Computed values

| crystal | space group | theory | remark | calculated E$_{gap}$ [eV] | measured |
|---|---|---|---|---|---|
| CoBiRbCl$_6$ | C2, monoclinic | r2SCAN+U+rVV10 | - | 3.15 | - |
| VInTl$_2$Cl$_6$ | P-1, triclinic | r2SCAN+U+rVV10 | - | 1.03 | - |
| Np$_3$LaRb$_4$O$_{12}$ | C2/m, monoclinic | r2SCAN+U | - | 1.78 | - |
| RhTl$_3$O$_6$ | R-3, rhombohedral | HSE06 | - | 0.46 | - |
| SrMn4O8 | C2/m | GW (G0W0@r2SCAN) | - | 2.47 | - |
| NbNa$_3$F$_8$ | C2/c, monoclinic | HSE06 | - | 6.25 | - |
| La$_6$Sb$_2$Te$_3$Se | C2/m, monoclinic | HSE06 | - | 0.00 | - |
| CuSeS | P2/m, monoclinic | HSE06 | - | 0.00 | CuSeS (phase not stated): band gap = 0 eV (a metal, no gap) |
| LiAuF4 | C2/c | GW (G0W0@r2SCAN) | - | 6.43 | - |
| Cu$_2$LiK$_2$Cl$_6$ | C2/m, monoclinic | HSE06 | - | 0.00 | - |
| BiInAu$_4$ | F-43m, cubic | HSE06 | - | 0.00 | - |
| Mo$_6$CaTe$_6$ | P-6, hexagonal | HSE06 | - | 0.00 | - |
| TlGaO2 | Ima2 | HSE06 | - | 3.26 | - |
| Ca$_3$Cs$_4$H$_{10}$ | I4/mmm, tetragonal | HSE06 | - | 4.10 | - |
| Ag$_2$Sr$_2$AsP | P-6m2, hexagonal | HSE06 | - | 0.60 | - |
| Nb$_3$BiTe$_3$ | P6$_3$/m, hexagonal | r2SCAN+rVV10 | - | 0.00 | - |
| GaSr$_2$AsSe$_5$ | Cmc2$_1$, orthorhombic | HSE06 | - | 1.69 | - |
| monoclinic NaPr₂RuO₆ | P2₁/c | HSE06 | 4f levels left out | 2.77 | - |
| Sn$_2$Y$_2$Sr | P4/mbm, tetragonal | HSE06 | - | 0.00 | - |
| KPuAs$_2$O$_8$ | C2/m, monoclinic | HSE06 | - | 2.28 | - |
| K$_4$As$_2$O$_5$ | Cm, monoclinic | HSE06 | - | 4.66 | - |
| CsAg2CeCl6 | R-3 | r2SCAN+U | - | 2.18 | - |
| Rb$_2$GeO$_2$Se | C2/m, monoclinic | HSE06 | - | 3.70 | - |
| FeRe2O8 | C2/m | HSE06 | - | 2.01 | - |